Calculated properties

Q: What does DFT-PBEsol give for ZnGa4Al5 (P2/m)?
A: The shortest distance between two atoms is 2.761 Å.

Task: estimate the DFT-r2SCAN result for Ta2NiSi2 (C2/m).
Answer: shortest distance between two atoms 2.211 Å

Q: What does DFT-r2SCAN give for Hf2Co4Ga3 (C2/m)?
A: The shortest distance between two atoms is 2.391 Å.

Task: estimate the DFT-HSE06 result for Pb4SnSe4Te (Cm).
Answer: shortest distance between two atoms 3.019 Å

Q: What does DFT-r2SCAN give for Y2PdGe (P21/m)?
A: The shortest distance between two atoms is 2.782 Å.

Task: estimate the DFT-HSE06 result for ordered In0.25Al0.75Sb (Cm).
Answer: shortest distance between two atoms 2.649 Å

Q: What does DFT-HSE06 give for MgHg2SeTe2 (Cm)?
A: The shortest distance between two atoms is 2.569 Å.

Task: estimate the DFT-HSE06 result for ordered In0.25Al0.75P0.75As0.25 (Cm).
Answer: shortest distance between two atoms 2.351 Å

Task: estimate the DFT-r2SCAN result for ZrPdGe (P21/m).
Answer: shortest distance between two atoms 2.520 Å

Q: What does DFT-r2SCAN give for PtAgO2 (P2/m)?
A: The shortest distance between two atoms is 2.021 Å.

Q: What does DFT-r2SCAN give for IrPt2B2 (C2/m)?
A: The shortest distance between two atoms is 1.989 Å.

Q: What does DFT-r2SCAN give for Zr2Ta3Ge4 (P21/c)?
A: The shortest distance between two atoms is 2.570 Å.

Q: What does DFT-r2SCAN give for Hf2S3 (C2/m)?
A: The shortest distance between two atoms is 2.503 Å.

Q: What does DFT-r2SCAN give for Fe4Pt3Pd2 (C2/m)?
A: The shortest distance between two atoms is 2.589 Å.

Task: estimate the DFT-r2SCAN result for Sr3PdCu (P21/m).
Answer: shortest distance between two atoms 2.582 Å

Q: What does DFT-r2SCAN give for V2MnPd8 (C2/m)?
A: The shortest distance between two atoms is 2.635 Å.

Q: What does DFT-HSE06 give for Be2HgZn3S6 (C2)?
A: The shortest distance between two atoms is 2.109 Å.

Task: estimate the DFT-HSE06 result for RbInP (C2/m).
Answer: shortest distance between two atoms 2.637 Å

Q: What does DFT-r2SCAN give for PtAg2 (P2/m)?
A: The shortest distance between two atoms is 2.726 Å.

Task: estimate the DFT-HSE06 result for LiTlZnSe2 (C2/m).
Answer: shortest distance between two atoms 2.490 Å

Task: estimate the DFT-r2SCAN result for SiGe2N4 (P21/m).
Answer: shortest distance between two atoms 1.726 Å

Q: What does DFT-HSE06 give for MgCd5Te6 (Cm)?
A: The shortest distance between two atoms is 2.801 Å.

Q: What does DFT-r2SCAN give for NiSn6Bi (C2/m)?
A: The shortest distance between two atoms is 2.519 Å.

Q: What does DFT-PBEsol give for Fe2Pt2Pd5 (C2/m)?
A: The shortest distance between two atoms is 2.656 Å.